DFT results

When a Ga atom (bonded to 4 O; 3.45 Å from the defect) at an O vacancy holding two H (charge 0; as two H on metals; the missing O was bonded to 3 Ga; nearest metals Ga at 1.7 Å, Ga at 1.9 Å, Ga at 2.1 Å, Zn at 2.9 Å and Ga at 3.0 Å) in amorphous Ga-Zn oxide (Ga:Zn = 5:1) is calculated with LAK on r2SCAN geometries (remark: such values missed their lab check; a learned potential made the glass), the ⁷¹Ga QCC (C_Q) is 19.3 MHz.

We ran r2SCAN+rVV10//rev-vdW-DF2 on HCO adsorbed on Ru(0001) precovered with 1.3 (Cp) per nm² (1.59 nm² cell) (remark: the same calculation in rev-vdW-DF2 missed its lab check on clean surfaces; an adsorbed state may be short-lived; the clean surface's cell may differ in width) and found that its adsorption energy penalty vs. the clean surface (positive = weaker binding) is 0.01 eV.

When a defect pair of a titanium-for-aluminum substitution and an oxygen-for-nitrogen substitution (TiAl–ON) in wurtzite AlN (P6_3mc) (charge -1, spin 3/2, about C1 symmetry, nucleus: Al with 3 N at 1.90 to 1.95 Å and 1 O at 1.91 Å, 2.85 Å from the atom with the most spin) is calculated with PBEsol on HSE06 geometries, the e²qQ/h of ²⁷Al is 6.03 MHz and the site spin magnetisation (Voronoi-cell integration) is 0.189 electrons.

When the band of the antisymmetric Hf-O stretch of O bonded to three Hf and Mo (one mode per cell) at the reacting site after the step O-MoO2Cl* + H2O → O-MoO2(OH)* + HCl (earlier: MoO2Cl2 binds at O-H and loses Cl as HCl) on hydroxylated monoclinic HfO2(-111) slab carrying 2.3 bridging and 2.3 terminal OH groups per square nanometer (in-plane cell area of 1.3 nm²) is calculated with DFT-PBEsol (remark: such values missed their lab check in r2SCAN+rVV10; the product may have lower forms; less sure, as it couples to atoms that were held), the harmonic vibrational wavenumber ν̃ is 566 cm-1.

We ran RPBE ΔSCF on r2SCAN+rVV10 geometries on an O atom (in OH; bonded to H, and to Pt of the surface) of reacted acetic acid (split into C2H3O (on O and Pt) and OH (on Pt)) on Pt(111)-(2×2) with 0.25 ML of O in fcc sites (areal coverage of 0.94 per square nanometer) (remark: other products may be lower) and found that its O 1s core-level binding energy relative to E_F (calibrated against one experimental peak) is 529.42 eV.

When conversion of the ring species cyclo[C(CH2)CCCHCH(O)]* to cyclo[C(CH)CCCHCH(O)]* with release of H* onto Ir(100) is calculated with harmonic transition-state theory on rev-vdW-DF2 (remark: this method missed its lab check on barriers), the log10(k_f/s⁻¹) at 200 °C is 5.1, the log10(k_f/s⁻¹) at 300 °C is 6.6, the log10(k_f/s⁻¹) at 400 °C is 7.6 and the common logarithm of the rate constant of the back reaction in s⁻¹ per site, at 300 °C and unit coverages is 7.7.

When interstitial C in ZrSiO4 (I41/amd) (with the pure elements as reservoirs) is calculated with rev-vdW-DF2 with HSE06 band edges (remark: a lower state may be missing; not checked against measurements), the ΔH_f (E_F = E_VBM + E_g/2) is 6.46 eV and the energetically most favorable charge state, Fermi level halfway between VBM and CBM is 0.00 e.

We ran r2SCAN+rVV10 on a free-standing (-111) film of 6 cation layers cut from monoclinic (P21/c) Hf0.5Zr0.5O2 (Hf and Zr in alternate planes, with 2 H2O taken up on each face, doped with 1 Sr for Hf and 1 O vacancy per 44 Å² cell, dopants in the middle layers) (remark: not checked against measurements; sensitive to the arrangement of H; the k-mesh can miss a band edge) and found that its E_vac − E_VBM at the face with the higher vacuum level before doping is 6.53 eV, its vacuum level minus VBM at the face whose vacuum level was lower before doping is 6.61 eV, its electron affinity at the face with the higher vacuum level before doping is 2.54 eV, its EA of the face with the lower vacuum level before doping is 2.61 eV and its calculated VBM–CBM gap (counting any surface states) is 4.0 eV.